compound, method, remark, reaction energy (each species adsorbed separately) [eV]
CH3C* + O* → CH2C* + OH* on Ru(10-11), optB88-vdW//rev-vdW-DF2, not checked against measurements, 0.68